Simulation summary

ordered CdSe0.5S0.25Te0.25 (space group Pmm2, No. 25) was studied in PET-OMat-S (machine-learned potential), where its formation enthalpy equals -0.58 eV per atom.